Crystal, Symmetry, System, Functional, Remark, Result, expt.
cubic perovskite strontium zirconium trioxide, -, -, DFT (PBE), -, shear modulus (Hill average) 89.57 GPa; Young's modulus (Hill average) 225.0 GPa; elastic constant C11 313.1 GPa; elastic constant C12 74.24 GPa; elastic constant C44 73.77 GPa, "SrZrO3 (perovskite, Pnma): Young's modulus = 170 GPa"
WSO6, -, two-dimensional (2D) nanosheet, r2SCAN+rVV10, doubtful, work function 9.58 eV, -
Sc4InN5, #166, -, BLYP, -, formation energy -1.68 eV per atom, -
Pb2BiVO6, #123, at 3 gigapascals, DFT (r2SCAN), not the ground state, spin polarisation near the Fermi level 40.25 %; largest spin moment on one atom 0.795 μB, -
ZrTe2 (zirconium(IV) telluride), #164, +1% biaxial strain parallel to (0001), PW91, -, density of states within about 0.2 eV of the Fermi level 0.320 states/eV per atom; mean Fermi velocity 5.024 10⁵ m/s, -
Ga5AlN5As, #8, -, SevenNet-l3i5 (machine-learned potential), without LO-TO splitting, highest zone-center phonon 613 cm⁻¹, -
BaSrHf2O6, #123, uniaxial strain ∥ [110]: -1%, DFT (PBE), -, "energy relative to the unstrained cell 1.123 meV/atom; uniaxial stress, positive in tension -2.378 GPa", -
AuCu3Sn4, C2/m, -, DFT (LDA), doubtful: it includes the strain energy of another functional's geometry, formation energy -0.11 eV per atom, -